Calculated properties

Calculations on an O atom (bonded to 1 In, 1 Ga and 1 Zn; to 2 In, 1 Ga and 1 Zn without the defect; 3.58 Å from the defect) at interstitial H (charge -1; as a hydroxyl; nearest metals Ga at 2.4 Å, In at 2.6 Å, Ga at 2.7 Å, Ga at 2.9 Å and Zn at 3.1 Å) in a-InGaZnO$_{4}$ (cooling rate 3 K/ps) with HSE06 on r2SCAN geometries (remark: such values missed their lab check; a learned potential made the glass; metals trap two of the electrons, and in HSE06 such forms are almost never as stable as charge +1) yield a quadrupole coupling C_Q of ¹⁷O of 5.25 MHz. Calculations on the reaction O-[C4H12NSi]* + Hf(NMe2)4 → O-Hf(NMe2)3* + [C4H12NSi]NMe2 (Hf(NMe2)4 = tetrakis(dimethylamido)hafnium) at a full inhibitor layer of bis(dimethylamino)dimethylsilane (bound by SiMe2(NMe2)2 + H* → SiC4H12N* + C2H7N; 0.7 per nm²) on SiOCH, modeled as methylated amorphous SiO$_{2}$ with 2.8 Si-CH$_{3}$ and 1.4 OH per nm² (1.45 nm² cell, gas at 10 Pa) with transition-state theory on HSE06-D3(BJ)//r2SCAN+rVV10 (remark: not checked against measurements; one patch of a glass that a learned potential made; the slab may have a lower form; with estimated vibrations) yield a log10 of the net rate per site in s⁻¹, ignoring competing reactions (150 °C) of -23.2, a log10 of the net rate per site in s⁻¹, ignoring competing reactions (250 °C) of -19.8 and a log10 of the net rate per site in s⁻¹, ignoring competing reactions (350 °C) of -17.5. Calculations on Mn guest atoms at the symmetric (11$\bar{2}$3)[1$\bar{1}$00] tilt boundary of hcp Ru (substituting for Ru, 1.21 solute atoms per nm²) with r2SCAN + Landauer transport (remark: this method missed its lab check on pure metals' clean boundaries; what a magnetic solute adds depends strongly on the functional; may not be converged) yield a specific resistance added to the clean boundary's of 0.003 fΩ m², a specific resistance of 0.653 fΩ m², a mean electron reflection probability of 53.2 % and a Landauer conductance per area of 0.8152 ×10¹⁵ S/m². With r2SCAN+rVV10//rev-vdW-DF2, we obtain for the reaction Mo(PF3)4* → Mo(PF3)3* + PF3* on Si-terminated tetragonal MoSi2(112) (remark: this method puts whole depositions too far uphill; the surface itself rearranges) a reaction energy (each species adsorbed separately) of -0.57 eV. With RPBE//rev-vdW-DF2, we obtain for the reaction MoOF4(g) + 19/9 CH3CH(CH3)OH(g) → Mo(s) + 2 CH3C(CH3)O(g) + 1/3 CO2(g) + 4/9 H2O(g) + 4 HF(g) (remark: this method missed its lab check, putting depositions too far uphill) an electronic reaction energy of 2.83 eV, a reaction free energy with each gas at 1 bar (200 °C) of -0.01 eV, a reaction free energy with each gas at 1 bar (300 °C) of -0.54 eV and a reaction free energy with each gas at 1 bar (400 °C) of -1.08 eV. With transition-state theory on rev-vdW-DF2//r2SCAN+rVV10 (no better than guessing on published processes), we obtain for the initial uptake of MoCl5 after the inhibitor (tert-butyl)(dimethylamino)dimethylsilane (100 Pa; a layer with a one-molecule gap in each cell wherever it stays) on adsorbate-free TiN(100) paired with non-crystalline SiO$_{2}$ bearing 4.1 OH per square nanometre (precursor at 10 Pa) (remark: this method missed its lab check on sticking probabilities; first steps on ideal surfaces, not a film's selectivity; one patch of a glass that a learned potential made; the slab has a lower form; this approach missed its lab check on selectivity) a log10 of the uptake rate on TiN(100) over that on SiO2 (250 °C) of 7.2. With r2SCAN, we obtain for GaN (P63mc) at a doping level of 1.2×10²¹ cm⁻³ (2.78% substitution of Ga by Sn) (periodic array of neutral dopants, at the undoped r2SCAN lattice) (remark: the same calculation in HSE06 missed its lab check) a change from spin-orbit coupling in the optical effective mass (undoped host with as many electrons in rigid bands) of 0.0 %. Calculations on the reaction O-H* + O-HfCl3* → (O)2HfCl2* + HCl (later ligand exchange; following O-H* + HfCl4 → O-HfCl3* + HCl; the grafted Hf is bonded to two O and one OH of the surface) on hydroxylated m-HfO$_{2}$($\bar{1}$11) with 2.3 terminal and 2.3 bridging OH groups per nm² (1.31 nm² cell) with r2SCAN+rVV10 (remark: this method missed its lab check on barriers) yield an activation barrier of 1.55 eV, a reverse barrier (from the adsorbed products) of 0.02 eV and an overall barrier (largest rise from any state to a later one, desorption included) of 2.13 eV. Calculations on the band of the Si-H stretch of SiH bonded to three Si (2 modes per cell) at the reacting site after the step Cl* + H* → HCl(g) (at two bonded surface atoms (Ge-Cl and Ge-H)) on otherwise H-covered Si(110) (1.3 nm² cell) with PBEsol (remark: the product may have lower forms) yield a mean length of the stretching bonds of 1.510 Å. With HSE06 (partly with r2SCAN force constants) + T-matrix and Boltzmann transport, we obtain for a calcium atom occupying a gallium lattice site (Ca$_{\mathrm{Ga}}$) in cubic GaAs (charge -1, no free-carrier scattering, 1e20 defects/cm³, 300 K, relaxation-time approximation) (remark: the same calculation in r2SCAN missed its lab check on dopants that give free carriers; the defect's scattering is probably a little low; from a small supercell, whose images affect the defect strongly) a phonon frequency (below which 50% of the heat is carried) of 2.2 THz and a phonon mean free path (below which 50% of the heat is carried) of 94 nm. With r2SCAN, we obtain for Sn-substituted GaN (P63mc, Ga-site dopant fraction 2.08%, dopant density 9.2×10²⁰ cm⁻³) (periodic array of neutral dopants, at the undoped r2SCAN lattice, no spin-orbit coupling) (remark: not checked against measurements) a shift of the valence band edge on doping (aligned at the host's cores) of -0.035 eV, a spectral weight kept by the valence band edge of 99 %, a share of the valence band edge on Sn of 0.2 %, a shift of the conduction band edge on doping (aligned at the host's cores) of -0.131 eV, a spectral weight kept by the conduction band edge of 98 % and a share of the conduction band edge on Sn of 2.8 %. Calculations on an O vacancy with added H near the interface of Al2O3 on GaN(0001) (0.8 Å into the amorphous Al2O3 from interface 1, the Ga face, (0001), of GaN against Al2O3) with HSE06 (remark: one site in one model; a lower structure may be missing; not checked against measurements) yield a passivation reaction energy (negative if exothermic) exchanging atoms with H2 molecules (Fermi level at mid-gap of GaN) of -0.63 eV. Calculations on a Zn atom (neighbours O at 1.94, 1.95, 2.03 and 2.04 Å; H at 1.85 Å; nearest metal In at 2.85 Å; 1.85 Å from the defect) at interstitial H (charge 0; as H on metal; nearest metals Zn at 1.8 Å, Zn at 2.0 Å, In at 2.3 Å, In at 3.0 Å and Zn at 3.1 Å) in indium zinc oxide (amorphous, 1 In per 3 Zn) with HSE06 on r2SCAN geometries (remark: a learned potential made the glass; the structure isn't a minimum in HSE06; the isotropic part lacks core polarization; this form is never the stable one in HSE06) yield an isotropic ⁶⁷Zn hyperfine coupling of -42.5 MHz, a principal ⁶⁷Zn hyperfine value (smallest in size) of -35.0 MHz, a principal ⁶⁷Zn hyperfine value (middle in size) of -40.7 MHz and a principal ⁶⁷Zn hyperfine value (largest in size) of -51.9 MHz. Calculations on a Zn atom (neighbours O at 1.92, 1.96, 2.03 and 2.49 Å; nearest metal Ga at 2.82 Å; 1.78 Å from the defect) at an O vacancy (charge +1; the missing O was bonded to 1 In, 1 Ga and 2 Zn; nearest metals Ga at 1.6 Å, Zn at 1.8 Å, In at 2.6 Å, Zn at 2.8 Å and Ga at 3.4 Å) in amorphous In-Ga-Zn oxide (In:Ga:Zn = 1:3:2) with LAK on r2SCAN geometries (remark: a learned potential made the glass; this form is never the stable one in HSE06) yield a net s spin on the atom (in its PAW sphere) of 0.016 electrons, a net p spin on the atom (in its PAW sphere) of 0.021 electrons and a net d spin on the atom (in its PAW sphere) of 0.011 electrons. Calculations on a freestanding 0.68 nm (110) film of Ir (Fm$\bar{3}$m, No. 225) (5 atomic layers, with 9.5 O atoms/nm² adsorbed in an ordered layer on the top face, 300 K, current along [001]) with PBEsol + non-self-consistent spin-orbit coupling on rescaled r2SCAN geometries (remark: not checked against measurements) yield a ballistic conductance per width (Fermi level shifted by -0.2 eV) of 7.60 G₀/nm, a ballistic conductance per width (Fermi level shifted by -0.1 eV) of 7.16 G₀/nm, a ballistic conductance per width (Fermi level shifted by +0.1 eV) of 7.86 G₀/nm and a ballistic conductance per width (Fermi level shifted by +0.2 eV) of 9.08 G₀/nm.